First-principles data

PdSi4Ti (No. 38) was studied in r²SCAN, where its mean density of states in a window of roughly ±0.2 eV centred on E_F equals 0.553 states/eV per atom. AgCu5Sn2 (No. 6) was studied in GGA-PBE, where its mean density of states in a window of roughly ±0.2 eV centred on E_F equals 0.263 states/eV per atom. Within r²SCAN, Al4CuPt (No. 123) is found to have a mean density of states in a window of roughly ±0.2 eV centred on E_F of 0.336 states/eV per atom. Within GGA-PBE, BiFe2O6Ru (No. 146) (at 2.5 GPa) (remark: not the ground state) is found to have a mean density of states in a window of roughly ±0.2 eV centred on E_F of 0.800 states/eV per atom, a spin polarization near the Fermi level of 1.90 % and a largest single-site spin moment (m_max) of 3.839 μB. Within GGA-PBE, CdAu2Sn (F-43m) (on the lattice of CdZn2Sn) (remark: doubtful) is found to have a mean density of states in a window of roughly ±0.2 eV centred on E_F of 0.359 states/eV per atom. Re2Ta (No. 139) was studied in DFT-LDA, where its mean density of states in a window of roughly ±0.2 eV centred on E_F equals 0.674 states/eV per atom and its mean Fermi velocity ⟨v_F⟩ equals 6.556 10⁵ m/s. Within rSCAN, zincblende BiGa (+1% uniaxial strain along [110]) is found to have a mean density of states in a window of roughly ±0.2 eV centred on E_F of 0.064 states/eV per atom. Within r²SCAN, Ba2TaZrO6 (P4/mmm) (at 2.5 GPa) is found to have a mean density of states in a window of roughly ±0.2 eV centred on E_F of 0.191 states/eV per atom. Within rev-vdW-DF2, SeTi (No. 194) (+2.4% biaxial strain in the (0001) plane) is found to have a mean density of states in a window of roughly ±0.2 eV centred on E_F of 0.783 states/eV per atom, a mean Fermi velocity ⟨v_F⟩ of 2.434 10⁵ m/s, an energy difference ΔE with respect to the unstrained lattice of 9.738 meV per atom and a mean in-plane normal stress in the tension-positive convention of 3.672 GPa. MnSe3Sn (No. 146) (+1% uniaxial strain along [0001]) was studied in r²SCAN, where its mean density of states in a window of roughly ±0.2 eV centred on E_F equals 0.421 states/eV per atom, its spin polarization near the Fermi level equals 38.81 % and its largest single-site spin moment (m_max) equals 4.266 μB. Within GGA-PBEsol, Al6Ni (No. 166) (-1.2% biaxial strain in the (0001) plane) is found to have a mean density of states in a window of roughly ±0.2 eV centred on E_F of 0.387 states/eV per atom, an energy difference ΔE with respect to the unstrained lattice of 2.617 meV per atom and a mean in-plane normal stress in the tension-positive convention of -2.458 GPa. Within RPBE, GeSn5 (P3m1) (-4.5% uniaxial strain along [0001]) is found to have a mean density of states in a window of roughly ±0.2 eV centred on E_F of 0.103 states/eV per atom, an energy difference ΔE with respect to the unstrained lattice of 15.38 meV per atom and a uniaxial stress (tension positive) of -2.938 GPa. CHfSiTi (No. 31) (-2.4% biaxial strain in the (001) plane) was studied in GGA-PBEsol, where its mean density of states in a window of roughly ±0.2 eV centred on E_F equals 0.318 states/eV per atom, its energy difference ΔE with respect to the unstrained lattice equals 20.66 meV per atom and its mean in-plane normal stress in the tension-positive convention equals -10.77 GPa. TaW6 (C2/m) was studied in GGA-PBE (remark: doubtful: the k-mesh, or the interpolation on it, may be too coarse), where its mean density of states in a window of roughly ±0.2 eV centred on E_F equals 0.394 states/eV per atom. Within GGA-PBEsol, ordered Ni3Ge0.5Si0.5 (No. 123) (-1.2% biaxial strain in the (001) plane) (remark: doubtful) is found to have a mean density of states in a window of roughly ±0.2 eV centred on E_F of 0.451 states/eV per atom. Within GGA-PBEsol, Mg3Sb2As2P2 (Cmm2) (-0.5% uniaxial strain along [010]) is found to have a mean density of states in a window of roughly ±0.2 eV centred on E_F of 0.254 states/eV per atom, an energy difference ΔE with respect to the unstrained lattice of 0.089 meV per atom and a uniaxial stress (tension positive) of -0.158 GPa. Within r²SCAN, Mo2RuSi6 (No. 164) (at 6 GPa) is found to have a mean density of states in a window of roughly ±0.2 eV centred on E_F of 0.500 states/eV per atom. Within optB86b-vdW, InBN2 (P-6m2) is found to have a mean density of states in a window of roughly ±0.2 eV centred on E_F of 0.118 states/eV per atom. CoCuInPd (No. 216) (on the lattice of CoNiCuIn) was studied in DFT-LDA (remark: doubtful), where its mean density of states in a window of roughly ±0.2 eV centred on E_F equals 0.804 states/eV per atom. Ir2LaSi2 (No. 129) (+2% uniaxial strain along [001], other dimensions held) was studied in optB88-vdW (remark: doubtful), where its mean density of states in a window of roughly ±0.2 eV centred on E_F equals 0.613 states/eV per atom. Within GGA-PBE, Ga2Pd3Sn2 (No. 8) (on the lattice of Ni3Ga2Sn2) is found to have a mean density of states in a window of roughly ±0.2 eV centred on E_F of 0.376 states/eV per atom. AgMo (No. 221) was studied in PW91, where its mean density of states in a window of roughly ±0.2 eV centred on E_F equals 1.400 states/eV per atom and its energy per atom referenced to the Cmmm structure equals 459.9 meV per atom. Within WC, CoSi (No. 123) is found to have a mean density of states in a window of roughly ±0.2 eV centred on E_F of 0.536 states/eV per atom, a spin polarization near the Fermi level of -9.14 % and a largest single-site spin moment (m_max) of 0.449 μB. ordered W0.25Mo0.75 (No. 65) was studied in r²SCAN+SOC, where its mean density of states in a window of roughly ±0.2 eV centred on E_F equals 0.536 states/eV per atom and its mean Fermi velocity ⟨v_F⟩ equals 7.481 10⁵ m/s.